{"formula": "ScAlSn", "sg": "Cmcm, No. 63", "xc": "PBEsol", "remark": "without LO-TO splitting", "highest-frequency Γ mode without LO–TO splitting [cm⁻¹]": 297}
{"formula": "Ga4BP4Sb", "sg": "R3m, No. 160", "case": "12 GPa", "xc": "PET-OMAD-S (machine-learned potential)", "remark": "without LO-TO splitting", "highest-frequency Γ mode without LO–TO splitting [cm⁻¹]": 600}
{"formula": "CsSrCO3F", "sg": "P-6m2, No. 187", "xc": "r2SCAN+D3(BJ)-ATM", "remark": "without LO-TO splitting", "highest-frequency Γ mode without LO–TO splitting [cm⁻¹]": 1449}
{"formula": "B3N2P", "sg": "P3m1, No. 156", "xc": "r2SCAN", "remark": "without LO-TO splitting", "highest-frequency Γ mode without LO–TO splitting [cm⁻¹]": 1079}